DFT results

HfTiMoPt [F-43m] by r²SCAN (remark: metallic, and in good metals electrons carry most of the heat) => Pugh's ductility index (B/G) 2.20, v_l 4.93 km/s, shear sound velocity 2.63 km/s, Debye velocity 2.93 km/s, θ_D 342 K, κ_ph,min 0.87 W m⁻¹ K⁻¹
Ca2VO4 [Pbam] by r²SCAN+U => Pugh's ductility index (B/G) 1.80, v_l 8.03 km/s, shear sound velocity 4.54 km/s, Debye velocity 5.05 km/s, θ_D 659 K, κ_ph,min 1.8 W m⁻¹ K⁻¹
CaZnSi2N4 [I-4] by r²SCAN => Pugh's ductility index (B/G) 2.07, v_l 8.29 km/s, shear sound velocity 4.49 km/s, Debye velocity 5.02 km/s, θ_D 667 K, κ_ph,min 1.9 W m⁻¹ K⁻¹
Li2Pb2CuB4O10 [C2/c] by r²SCAN => Pugh's ductility index (B/G) 1.92, v_l 4.60 km/s, shear sound velocity 2.55 km/s, Debye velocity 2.84 km/s, θ_D 369 K, κ_ph,min 1.0 W m⁻¹ K⁻¹